[HSE06+D3(BJ)] C6H2F4O2 (P21/c), (010) in-plane biaxial strain of +2%: calculated VBM–CBM gap = 4.3 eV
[rMGGAC] 2H-NbS2 (P63/mmc): N(E) within ~0.2 eV of EF = 0.894 states/eV per atom